{"formula": "Al5InGa2P2As6", "sg": "Cm", "xc": "r2SCAN meta-GGA", "density [g/cm³]": 4.090, "mean distance to the nearest neighbour [Å]": 2.431, "lattice constant a [Å]": 27.24, "lattice constant b [Å]": 4.004, "lattice constant c [Å]": 6.934, "β of the conventional cell [°]": 104.7}
{"formula": "CoMo4NbTa2W", "sg": "Cm, No. 8", "xc": "DFT (PBEsol)", "density [g/cm³]": 12.80, "mean distance to the nearest neighbour [Å]": 2.673, "lattice constant a [Å]": 13.31, "lattice constant b [Å]": 3.170, "lattice constant c [Å]": 6.998, "β of the conventional cell [°]": 108.2}